When LaCu₄Al₆ (No. 187) (pair: Al Cu) is calculated with PET-MAD, in a cluster expansion on structures that the potential relaxed and DFT didn't (remark: or higher), the temperature of full disorder by a learned potential's cluster expansion is 4000 K.